- Pt: BEEF-vdW spin moment per Pt atom 0.22 μB